DFT results

compound & symmetry & system & functional & formation energy [eV per atom] \\
\hline
Al6O13Sr4 & I-43m, #217 & - & DFT-r2SCAN & -3.27 \\
Sc30NS42 & Pm & no spin & DFT-r2SCAN & -2.12 \\
O5SiY2 & C2/c, #15 & - & DFT-HSE06 & -3.49 \\
Ba16HfO48Ti12Zr3 & I4mm, #107 & - & DFT-HSE06 & -3.27 \\
Mo5Ta & C2/m, #12 & - & DFT-PBEsol & -0.09 \\
ScSe3 & Cmcm, #63 & - & optB86b-vdW & -1.07 \\
cubic Laves phase Be2Ta & - & - & DFT-r2SCAN & -0.22 \\
MnRh4Ge2 & R-3m & - & DFT-r2SCAN & -0.53 \\
Hg3Se2Tl & C2/m, #12 & - & r2SCAN+rVV10 & -0.20 \\
GeSi3O8 & P3221 & - & DFT-HSE06 & -2.61 \\
NSF3 & Pnma & - & HSE06+D3 & -0.86 \\
hexagonal FeGe & P6/mmm & - & DFT-r2SCAN & 0.01 \\
Ba8Bi8In8O48Sr7Zn & P1, #1 & - & B3LYP & -1.94 \\
In3Te2 & P4/nmm, #129 & - & r2SCAN+rVV10 & -0.26 \\
Hg2CdTe2Se & Cmc21 & - & HSE06+D3 & -0.32 \\
Sc2I3 & C2/m & - & vdW-DF3-opt2 & -1.04 \\
STa2 & Cmcm, #63 & no spin & optB86b-vdW & -0.61 \\
Cu3La2Zn2 & Cmcm, #63 & - & DFT-r2SCAN & -0.24 \\
HgMg3S4 & P-43m, #215 & - & r2SCAN+rVV10 & -1.28 \\
As4Ni6Sc & P-6m2, #187 & - & DFT-r2SCAN & -0.46 \\
B6Co21In2 & Fm-3m, #225 & - & DFT-r2SCAN & -0.06 \\
Ag2In2S5Zn & C222_1, #20 & - & DFT-r2SCAN & -0.65 \\
O10SrV4 & P-1, #2 & - & DFT-r2SCAN & -2.76 \\
FeB2O4 & P-1 & - & r2SCAN+U & -2.33 \\
Cu5Ge2S7 & C2, #5 & - & DFT-HSE06 & -0.41 \\
Hg8Mg8SSe31Zn16 & Cm, #8 & - & HSEsol & -0.85 \\
Ba3In4O9 & R32, #155 & - & DFT-r2SCAN & -2.24 \\
Mg3N4W & Pmn2_1, #31 & - & r2SCAN+rVV10 & -1.10 \\
NiPSn & P2_1/c, #14 & - & DFT-r2SCAN & -0.29 \\
TcFe5Al4 & P4/mmm & - & DFT-r2SCAN & -0.17 \\
Sc2SeTe & R-3m, #166 & - & DFT-r2SCAN & -1.55 \\
GaTaF6 & C2/c & no spin & DFT-r2SCAN & -3.06 \\